Computed values

With r2SCAN, we obtain for the (100) facet of Ca₂₄Mg₇PtO₃₂ (space group C2/m) an E_surf of 0.74 J/m^2.